1. WSiN<sub>2</sub> [P3m1]: r²SCAN density of states within about 0.2 eV of the Fermi level 0.081 states/eV per atom
2. NbZrCN [I4<sub>1</sub>md]: LDA density of states within about 0.2 eV of the Fermi level 0.324 states/eV per atom
3. half-Heusler NiYSb: PET-OMAD-S (machine-learned potential) bulk modulus 96 GPa
4. ordered Hf<sub>0.5</sub>Zr<sub>0.5</sub>N [P4/mmm], with the lattice vectors of HfZrC<sub>2</sub>: optB88-vdW density of states within about 0.2 eV of the Fermi level 0.348 states/eV per atom, mean Fermi velocity 9.282 10⁵ m/s
5. wurtzite ZnSe [P63mc]: GGA-PBEsol lattice constant a 3.980 Å, lattice constant c 6.540 Å, density 5.345 g/cm³, mean distance to the nearest neighbour 2.441 Å, shortest distance from Zn to its first shell of neighbours 2.441 Å, longest distance from Zn to its first shell of neighbours 2.446 Å [measured: a = 3.98, c = 6.53 Å (wurtzite), density = 5.26 g/cm³ (wurtzite, 300 K)]
6. GeC<sub>7</sub> [P-43m]: r²SCAN energy of mixing from Ge and C in the Fd-3m structure 730.9 meV/atom
7. Ga<sub>2</sub>La [P6/mmm]: PET-OMAD-S (machine-learned potential) shear modulus (Hill average) 39.58 GPa, Young's modulus (Hill average) 99.10 GPa, elastic constant C11 139.1 GPa, elastic constant C12 44.86 GPa, elastic constant C13 45.30 GPa, elastic constant C33 75.71 GPa
8. InBN2 [P-4m2]: GGA-PBEsol elastic constant C13 155.3 GPa, elastic constant C33 428.8 GPa, elastic constant C44 118.6 GPa, Poisson's ratio (Hill average) 0.279, longitudinal speed of sound in a polycrystal 7.591 km/s, transverse speed of sound in a polycrystal 4.202 km/s